Simulation summary

We ran harmonic transition-state theory on RPBE//rev-vdW-DF2 on CH3OH(ads) → CH3(ads) + OH(ads) on F-covered Mo(321), initial F coverage 10.8 atoms nm⁻² (1.11 nm² cell) (remark: a structure isn't fully relaxed) and found that its base-10 logarithm of the per-site reverse rate constant in s⁻¹ at 300 °C and unit coverages is 1.5 and its log10 of the reactive sticking probability at 300 °C, assuming no blocking by the layer is -12.0.
We ran r2SCAN molecular dynamics on one impact of a neutral 25 eV H atom on clean TiN(100) surface (incident along the normal, aimed at a point 0.1 Å from the highest Ti atom, on a line that passes 0.10 Å from Ti 0.2 Å below the top and 0.10 Å from N 2.2 Å below the top, slab at 0 K, depths below the host's highest atom, negative above it) (remark: the pseudopotentials make the closest collision's repulsion too high; one trajectory, not a mean; leaves out the loss to the electrons, which may be larger) and found that its net potential-energy increase ΔE_p after 5.5 fs is -1.42 eV, its net potential-energy increase ΔE_p after 6.4 fs is -0.82 eV and its net potential-energy increase ΔE_p after 48.1 fs is 0.57 eV.
When the ligand transfer O* + MoF6 → O-MoF5* + F*, which hands F to a top Ti atom (originally bonded to 5 O) on clean TiO2(110) (rutile) (1.15 nm² cell) is calculated with transition-state theory on r2SCAN+rVV10 (remark: not checked against measurements; a barrierless path may exist; sensitive to the slab's thickness), the common logarithm of the reaction frequency per free site in s⁻¹ at 250 °C, gas supplied at 1 Torr is 4.1 and the common logarithm of the reaction frequency per free site in s⁻¹ at 350 °C, gas supplied at 1 Torr is 3.6.
We ran DD-PBE0 on HSE06 geometries on a F_O-Ge_Y pair in cubic Y2O3 (Ia-3) (charge -1, spin 1/2, on the Y site with 6 O at a mean 2.28 Å, about C1 symmetry, nucleus: O with 3 Y at 2.18 to 2.20 Å, 3.18 Å from the atom with the most spin) and found that its Fermi contact hyperfine coupling a_iso of ¹⁷O is -11.3 MHz, its ¹⁷O anisotropic hfi parameter (A∥ − a)/2 is -2.69 MHz, its C_Q(¹⁷O) is 0.77 MHz and its site spin magnetisation (Voronoi-cell integration) is 0.026 electrons.
When the reaction Cd* + 2 F* + 2 Zn(C2H5)2(g) → Cd vacancy + Cd(C2H5)2(g) + 2 ZnF(C2H5)(g) at a top Cd atom (originally bonded to 7 F) on CdF2(111) (1.50 nm² cell) is calculated with ωB97M-V//r2SCAN+rVV10 (remark: r2SCAN+rVV10 missed its lab check on which materials etch), the energy change of the overall reaction per etched atom is 3.83 eV.
When the band of the Si-O stretch of O bonded to Hf and Si (mixed with the bend of OH bonded to Hf and Si; one mode per cell) at the reacting site after the step O-HfCl3* + Me2NNH2 → O-HfCl2(NHNMe2)* + HCl (earlier: HfCl4 binds at O-H and loses Cl as HCl) on low-cristobalite SiO2(101) (single-silanol coverage: 4.9 nm⁻²) (1.6 nm² cell) is calculated with PBEsol (remark: such values missed their lab check in r2SCAN+rVV10; the product may have lower forms), the harmonic frequency ω is 1031 1/cm.
We ran r2SCAN on hexagonal ZnO (P63mc) with As substituting for 6.25% of the Zn atoms (2.6×10²¹ cm⁻³) (periodic array of neutral dopants, at the undoped r2SCAN lattice, site symmetry m) (remark: not checked against measurements) and found that its c-axis strain ε_c for an unconstrained cell is -0.241 %, its strain normal to the c axis if the cell were allowed to relax is 0.639 %, its lattice strain Δa/a_0 normalised by the number of dopant atoms per unit volume is 1.31 Å³ and its computed E_g(strained) − E_g(unstrained) for the dopant-induced lattice strain alone is -0.005 eV.
We ran r2SCAN on an N vacancy with added Cl near the interface of Si3N4 on the polar faces of Al0.25Ga0.75N (1.4 Å into the Al0.25Ga0.75N from interface 1, the metal face, (0001), of Al0.25Ga0.75N against Si3N4) (remark: one site in one model; not checked against measurements) and found that its defect passivation energy with a reservoir of Cl2 molecules and a mid-gap Fermi level in Al0.25Ga0.75N (negative for an exothermic reaction) is -0.96 eV and its passivation energy E_pass (HCl in, 1/2 H2 out, negative = exothermic) at midgap Fermi level of Al0.25Ga0.75N is 0.01 eV.
We ran DLPNO-CCSD(T)/CBS//B3LYP-D4 plus ωB97M-V/SMD solvation on aqueous hydrolysis of SiH3-OH at the Si–O linkage (3 further explicit waters, in pure water, associative path) (remark: this method missed its lab check; in ωB97M-V/SMD it lies below a neighboring minimum, so is no barrier from that side) and found that its ΔG_TS1 vs. isolated reactants (Si–O bond making plus 2 H transfers, T = 25 °C) is 107.3 kJ mol⁻¹ and its ΔG(separated reactants → TS2) for Si–O bond cleavage with 2 transfers of H at 25 °C is 107.0 kJ mol⁻¹.
When near-interface Ga vacancy in a pseudomorphic In0.5Ga0.5As/InP(001) heterostructure (2.3 Å into the In0.5Ga0.5As from interface 1, at a site bonded to 4 As) is calculated with HSE06 (remark: one site in one model; the defect moves or rebonds away from this site), the net spin moment, q = +3 is 0.00 μ_B and the d_min(As–As) across the vacancy, q = +3 is 2.46 Å.
When a Ga atom (neighbours O at 1.81, 1.84, 1.89 and 1.96 Å; nearest metal Zn at 2.78 Å; 2.93 Å from the defect) at interstitial H (charge +1; as a hydroxyl; nearest metals Ga at 2.4 Å, Zn at 2.5 Å, Zn at 2.6 Å, Zn at 2.8 Å and Ga at 2.9 Å) in amorphous oxide of Ga and Zn in the atomic ratio 1:2 is calculated with r2SCAN (remark: not checked against measurements; a learned potential made the glass; includes a lasting rearrangement of the glass; without the cell's charged background, about 0.2 eV higher per unit of positive charge; with the core hole its sign may differ), the Ga 1s binding energy shift in the initial-state approximation, relative to the Ga mean in the pristine film is 0.46 eV and the initial-state gallium 1s core-electron binding energy minus that of the same atom without the defect is 0.49 eV.
We ran r2SCAN on r2SCAN+rVV10 geometries on an N atom (bonded to C and W) of intact adsorbed W(NtBu)2(NMe2)2 on distorted, bare (100) slab of cubic TaN (coverage 0.65 per nm²) (remark: the thin slab distorts; the surface is metastable, as it has a lower form; at best metastable, as a reacted form is lower; a bond of the surface opens) and found that its Bader effective charge of nitrogen in the ground state is -1.22 e, its Bader charge on core-ionised N, counting the hole's positive charge is -1.17 e and its Bader electrons gained by the adsorbate upon core-hole creation (overestimates the charge transfer) is 0.86.